LuFeGe₂ (Cmcm) | r2SCAN | DOS near EF (about ±0.2 eV): 0.764 states/eV per atom
ordered Ge₀.₇₅Si₀.₂₅C (Pm) | PBEsol | DOS near EF (about ±0.2 eV): 0.209 states/eV per atom
Pu (Fm3̄m) | PBEsol+SOC (remark: not the ground state) | DOS near EF (about ±0.2 eV): 4.255 states/eV per atom | maximum local spin moment: 3.671 μB | largest magnitude of the atomic orbital moment μL: 1.751 μB | total-energy difference E − E_P21/m: 814.5 meV atom⁻¹
ordered RhPdSb₀.₅As₀.₅ (P4mm), +2% uniaxial strain along [110], other dimensions held | PBEsol | DOS near EF (about ±0.2 eV): 0.159 states/eV per atom | ΔE vs. the undeformed cell: 4.856 meV atom⁻¹ | uniaxial normal stress (compression negative): 4.632 GPa
TaNbC2 (P-6m2) | PBEsol | DOS near EF (about ±0.2 eV): 0.405 states/eV per atom | VRH shear modulus G: 153.2 GPa | Hill-averaged Young's modulus: 397.7 GPa | elastic modulus C11: 598.1 GPa | elastic modulus C12: 192.5 GPa | elastic modulus C13: 187.9 GPa
NiPtPd4Au2 (I4/mmm) | HSE06 | DOS near EF (about ±0.2 eV): 0.351 states/eV per atom | spin polarisation of the electronic states near the Fermi level: -44.44 % | maximum local spin moment: 1.505 μB
MgWMn₂B₄ (Pmmm) | HISS | DOS near EF (about ±0.2 eV): 0.198 states/eV per atom | VRH shear modulus G: 188.1 GPa | Hill-averaged Young's modulus: 440.5 GPa | ν (Hill average): 0.171 | polycrystalline longitudinal sound velocity: 7.644 km/s | transverse sound velocity vt of the polycrystalline aggregate: 4.816 km/s
Ti4Mn3Rh (P4/mmm), -1.5% uniaxial strain along [110] | AM05 | DOS near EF (about ±0.2 eV): 0.861 states/eV per atom
Hf₄C₂AsSe (P6̄m2) | vdW-DF3-opt1 | DOS near EF (about ±0.2 eV): 0.333 states/eV per atom
AgCu (P4/mmm), -2% uniaxial strain along [100] | PBEsol (remark: doubtful: the k-mesh, or the interpolation on it, may be too coarse) | DOS near EF (about ±0.2 eV): 0.287 states/eV per atom
Ir₄AgCu (Amm2), -1.2% uniaxial strain along [010] | LDA | DOS near EF (about ±0.2 eV): 1.229 states/eV per atom
BaLaPd₂P₂ (P3̄m1), -3.6% biaxial strain in the (0001) plane | PBEsol | DOS near EF (about ±0.2 eV): 0.306 states/eV per atom | ΔE vs. the undeformed cell: 42.00 meV atom⁻¹ | direction-averaged in-plane stress σip (positive for tension): -8.679 GPa
PdLi₈ (I4/mmm) | HSE06 | DOS near EF (about ±0.2 eV): 0.311 states/eV per atom
Hf4Ir2Co (R-3m) | TM | DOS near EF (about ±0.2 eV): 0.531 states/eV per atom | spin polarisation of the electronic states near the Fermi level: 36.05 % | maximum local spin moment: 1.167 μB
Pb₂Cd₃SeTe₄ (I4mm) | r2SCAN | DOS near EF (about ±0.2 eV): 0.188 states/eV per atom
NiCu₆Al (P4/mmm) | WC | DOS near EF (about ±0.2 eV): 0.419 states/eV per atom